NiPt<sub>2</sub>Co, (100)-oriented slab, about 9 Å thick ({110} on the underlying tetragonal axes), with Pd for the outermost Pt | PBEsol | theoretical band-gap energy: 0.00 eV
MgTiIrAl (space group F-43m), (110) surface, 8.8 Å film | r2SCAN+SOC | theoretical band-gap energy: 0.00 eV
RbK2Bi (space group P-6m2), (11-20) surface, 15.4 Å film | HSE06 | theoretical band-gap energy: 0.22 eV
Sr<sub>3</sub>BaN<sub>2</sub>FBr (space group P2/m) | HSE06 | theoretical band-gap energy: 2.63 eV
SnWS<sub>3</sub>Se (space group Imm2) | LDA | theoretical band-gap energy: 0.00 eV
CoNbSi (space group P4/nmm) | HSE06 | theoretical band-gap energy: 0.00 eV
FePdOTe(101) slab (space group P4/nmm), 3.5 Å film | HSE06 | theoretical band-gap energy: 0.00 eV
Al<sub>4</sub>Ir<sub>5</sub>W(101) slab (space group P4/mmm), 11.4 Å film | HSE06 | theoretical band-gap energy: 0.00 eV
Hg<sub>2</sub>U(11-20) slab (space group P6/mmm), 5.1 Å film | HSE06 | theoretical band-gap energy: 0.00 eV
RuPS (space group P21/c), (001) surface, 8.1 Å film | BLYP | theoretical band-gap energy: 0.00 eV
Ga<sub>6</sub>P<sub>2</sub>As<sub>3</sub>Sb(010) slab (space group Cm), 12.0 Å film | LDA | theoretical band-gap energy: 1.06 eV
NiZnYGe<sub>2</sub> (space group I-4m2) | HISS | theoretical band-gap energy: 0.00 eV
BaCdSeSO8 (space group P1) | r2SCAN | theoretical band-gap energy: 4.20 eV
Hf2WTiC4 (space group R3m), (11-20) surface, 6.3 Å film | HSE12s | theoretical band-gap energy: 0.00 eV
NiNb<sub>4</sub>(010) slab (space group Fmmm), 4.3 Å film | r2SCAN | theoretical band-gap energy: 0.00 eV
Rb3NbSeSTe2 (space group Cm) | HSE06 | theoretical band-gap energy: 2.19 eV